First-principles data

When TiO₂ (I4₁/amd) (anatase structure, in tension along [110], other stresses relaxed) is calculated with r2SCAN, the d(Ti–O) of the most stretched bond at tensile strain ε = 0% is 1.933 angstrom, the d(Ti–O) of the most stretched bond at tensile strain ε = 1% is 1.937 angstrom, the d(Ti–O) of the most stretched bond at tensile strain ε = 2.5% is 1.943 angstrom and the d(Ti–O) of the most stretched bond at tensile strain ε = 5% is 1.956 angstrom.